Simulation summary

## La1 O3 Pt1 in Pbcm, (110) surface, 2 O termination above La
DFT-r2SCAN results
surface energy γ: 0.90 J m⁻²

## Ir1 La1 P1 Si1 in P4/nmm, (001) surface, P termination above La
DFT-r2SCAN results
surface energy γ: 0.37 J m⁻²

## Ba2 In1 S5 Y1 in Cmc2₁, (100) surface, Ba2 In1 S5 Y1 termination above Ba2 In1 S5 Y1
r2SCAN+rVV10 results
surface energy γ: 1.00 J m⁻²

## Mg1 Ni1 O3 in Pnma, (100) surface, 2 O termination above Mg
r2SCAN+U results
surface energy γ: 1.75 J m⁻²

## Au1 Sn1 in P2₁/m, (100) surface, Au termination above Sn
DFT-r2SCAN results
surface energy γ: 0.69 J m⁻²

## Cr3 Ga2 V3 in R32, (101̄1) surface, half a layer of Cr termination above VCrGa
DFT-r2SCAN results
surface energy γ: 2.10 J m⁻²

## O1 Si14 Sr13 in C2/m, (100) surface, 2 Sr termination above Sr
DFT-r2SCAN results
surface energy γ: 0.45 J m⁻²

## Ca2 N3 Ta1 in Cmc2₁, (100) surface, Ca termination above N
DFT-r2SCAN results
surface energy γ: 0.91 J m⁻²

## Ge3 Y2 in Immm, (011) surface, half a layer of Ge termination above Y
DFT-r2SCAN results
surface energy γ: 0.83 J m⁻²

## ZnN4H8Te in P21, (001) surface, ending in H over H (out of HTe), NH (out of N2H3), N, half a plane of H, NH2 (out of N2H3), H, Te (out of HTe) and Zn
r2SCAN+rVV10 results
surface energy γ: 0.32 J m⁻²

## luberoite (Pt₅Se₄), (101̄) surface, Se termination above Pt, Se and Pt
DFT-r2SCAN results
surface energy γ: 0.87 J m⁻²

## Mn1 O8 Pd2 Zn2 in C2/m, (310) surface, O termination above O
DFT-r2SCAN results
surface energy γ: 1.12 J m⁻²

## Ce2 Cr1 N3 in Immm, (101) surface, Ce termination above N
DFT-r2SCAN results
surface energy γ: 1.67 J m⁻²

## CdZn3Te4 in P-43m, (210) surface, ending in half a plane of CdZn over Te
r2SCAN+rVV10 results
surface energy γ: 0.65 J m⁻²

## Ca4 H12 Rh3 in Im3̄m, (100) surface, half a layer of Ca₄H₂ termination above H
DFT-r2SCAN results
surface energy γ: 1.12 J m⁻²

## Au1 Na4 Tl1 in Fmmm, (001) surface, half a layer of Na termination above Tl
DFT-r2SCAN results
surface energy γ: 0.48 J m⁻²

## MnSO₃·3H₂O in P2₁/c, (001) surface, half a layer of H termination above half a layer of H and O
r2SCAN+U+rVV10 results
surface energy γ: 0.39 J m⁻²

## Ag1 P1 Sr1 in P6₃/mmc, (101̄1) surface, half a layer of Sr termination above Ag
DFT-r2SCAN results
surface energy γ: 0.85 J m⁻²

## V2 W5 in C2/m, (112) surface, V2 W5 termination above V2 W5
DFT-r2SCAN results
surface energy γ: 3.40 J m⁻²

## Ba2 S4 Zr1 in I4/mmm, (001) surface, S termination above Ba
r2SCAN+rVV10 results
surface energy γ: 0.50 J m⁻²

## Ba2 In1 Se5 Yb1 in Cmc2₁, (010) surface, Se termination above InSe
r2SCAN+rVV10 results
surface energy γ: 0.49 J m⁻²

## H8 K1 N3 in C222₁, (100) surface, 2 H termination above 2 H, N, 2 H, 2 N, 2 H and 2 K
r2SCAN+rVV10 results
surface energy γ: 0.24 J m⁻²

## In1 Rh1 U1 in P6̄2m, (101̄0) surface, half a layer of In1 Rh1 U1 termination above In
DFT-r2SCAN results
surface energy γ: 1.28 J m⁻²

## Cu1 Mg2 Pd3 in P3̄m1, (101̄0) surface, MgPd termination above PdCu
DFT-r2SCAN results
surface energy γ: 1.47 J m⁻²